Simulation summary

compound; space group; method; result
RbGaGe4Se10; Pc, monoclinic; the study of doping limits (r2SCAN+rVV10, against HSE06's band edges); p-type pinning level E_pin − E_VBM 0.58 eV
Ni2Cu49Ge6; Cm, monoclinic; DFT (r2SCAN); "theoretical density 9.03 g/cm^3; ΔE vs. competing phases 38 meV per atom; cohesive energy per atom 3.90 eV per atom; electronic DOS g(EF) 0.31 per eV per atom"